a 4-atom Au cluster on bare CoSi2(111), ending in a Si-Co-Si trilayer, unreacted with the surface / r²SCAN+rVV10 (remark: this method missed its lab check) / flat-lying to heaped or upright conversion energy: 0.60 eV
bare Rh(100) following hydrogen adsorption, 3.5 × 10¹⁴ cm⁻² H added, 1.15 nm² supercell / r²SCAN+rVV10 (remark: its electronic state is in doubt) / broken back-bond count per simulation cell: 0
O vacancy near the amorphous ZrO2/amorphous SiO2 interface, 3.0 Å into the a-ZrO2 layer from interface 2, bonded to 4 Zr, EF at EV(a-ZrO2), reference: O2 molecules / r2SCAN (remark: one site in one model; a lower structure may be missing; not checked against measurements) / E^f (q = +2): -1.84 eV
amorphous Ga-Zn oxide (Ga:Zn = 1:1), O atom (bonded to 3 Ga at 1.82 to 1.86 Å), defect-free, quenched sample 7 / LAK on r²SCAN geometries (remark: such values missed their lab check; a learned potential made the glass) / electric quadrupole coupling constant C_Q of the O-17 nucleus: 5.00 MHz
In-Zn-O in the amorphous phase (In:Zn at. ratio 1:1), O atom (bonded to 3 In and 1 Zn; 3.11 Å from the defect) at an O vacancy holding one H (charge +1; as H on metal; the missing O was bonded to 3 In and 1 Zn; nearest metals Zn at 1.8 Å, In at 2.2 Å, In at 2.3 Å, In at 2.8 Å and In at 2.9 Å) / r2SCAN (remark: not checked against measurements; a learned potential made the glass; without the cell's charged background, about 0.2 eV higher per unit of positive charge; with the core hole its sign may differ) / O 1s binding energy shift in the initial-state approximation, relative to the O mean in the pristine film: 0.37 eV / initial-state ΔBE(O 1s) vs. the same atom without the defect: 0.04 eV
GaP, As_i, in the energetically most favorable arrangement on its migration route / HSE06 (remark: a rival form or path lies close; not checked against measurements) / minimum principal component of the elastic dipole tensor, charge state +1, Fermi level at the valence band maximum (positive for expansion): 9.1 eV / intermediate principal double-force moment of the defect (elastic dipole, positive = expansive), charge +1, Fermi level at the top of the valence band: 12.6 eV / largest principal value of the elastic dipole tensor in charge state +1 with the Fermi level at the VBM (positive for lattice expansion): 23.8 eV
exchange reaction SiBr4(g) + SiH2I2(g) → SiBr3I(g) + SiH2BrI(g) / ωB97M-V//ωB97X-D3(BJ) (remark: not checked against measurements) / enthalpy of the singlet transition state relative to the separated reactants at 298 K: 176.0 kJ mol⁻¹
wurtzite AlN [P63mc], B on Al's site next to Ge on Al's site, charge -1, Cs symmetry, atom: the defect's B, with 3 N as neighbours / r2SCAN / ωE (stiffest axis, all other atoms clamped): 1068 cm⁻¹ / Einstein wavenumber along the intermediate principal axis (all other atoms fixed): 741 cm⁻¹ / Einstein wavenumber along the softest principal axis (all other atoms fixed): 565 cm⁻¹
Si2Cl6 on NiSi(111) with mixed Ni/Si termination and a dmap precoverage of 1.9 per nm², 1.54 nm² cell, dmap: 1-dimethylamino-2-propoxide / optB88-vdW//rev-vdW-DF2 (remark: the same calculation in rev-vdW-DF2 missed its lab check on clean surfaces; the layer has a lower arrangement that the search missed; the clean surface's cell may differ in width) / coverage-induced change in adsorption energy from the clean surface (positive if weaker): -0.09 eV
Ge [Fd-3m], He_i at the Lomer dislocation, Burgers vector 1/2⟨110⟩, line along ⟨110⟩, glide plane (001), core structure: 5/7 ring, one defect per 16.1 Å of line / r2SCAN (remark: the crystal between the cell's cores is strongly sheared) / nearest-neighbor distance of He in bulk, q = 0: 2.51 Å / net charge on the helium atom from Löwdin population analysis, for the bulk defect with total charge 0: 0.05 e / relaxation volume Ω_rel in the bulk for charge state 0: 4.7 Å^3
B2 RuAl [Pm-3m], S_Ru / RPBE (remark: not checked against measurements) / lowest principal value of the force dipole tensor (positive when it dilates the crystal): 5.0 eV / intermediate principal elastic dipole component (sign convention: positive = expansive): 5.0 eV / largest principal value of the elastic dipole tensor (positive for lattice expansion): 9.2 eV
HfSiO4 [I41/amd], F on O's site, net spin 1 μB at charge 0 and 0 μB at charge -1 / r²SCAN + one-dimensional multiphonon theory with HSE06 coupling (remark: one charge is never the lowest (negative U); near or past the s-wave limit, so it only shows fast capture; such values missed their lab check badly, and real capture can be far faster) / σn (direct multiphonon, 300 K, q = 0): 7.6e-15 cm²